Calculations on F on O's site next to Ge on Al's site in α-Al2O3 (R-3c) (charge +1, spin 1/2, about C1 symmetry) with r2SCAN on HSE06 geometries (remark: this charge is never the stable one) yield a total net spin on aluminum atoms of 0.01 electrons, a total net spin on fluorine atoms of 0.09 electrons, a total net spin on germanium atoms of 0.44 electrons and a total net spin on oxygen atoms of 0.45 electrons.

Calculations on the Hf$_{Al}$-O$_{N}$ complex in w-AlN (q = -1, S = 1/2, approximate Cs symmetry) with r2SCAN on HSE06 geometries yield a total net spin on aluminum atoms of 0.31 electrons, a total net spin on hafnium atoms of 0.40 electrons, a total net spin on nitrogen atoms of 0.27 electrons and a total net spin on oxygen atoms of 0.02 electrons.